Computed values

monoclinic Ag2RhBa5 (C2/c) by r2SCAN -> average volume of barium atoms by Bader partitioning 37.9 Å³, average volume of rhodium atoms by Bader partitioning 39.8 Å³, average volume of silver atoms by Bader partitioning 50.3 Å³
monoclinic CuCeSrSe4 (P21/m) by r2SCAN+rVV10 -> average volume of strontium atoms by Bader partitioning 18.9 Å³, average volume of cerium atoms by Bader partitioning 19.7 Å³, average volume of copper atoms by Bader partitioning 13.3 Å³, average volume of selenium atoms by Bader partitioning 29.8 Å³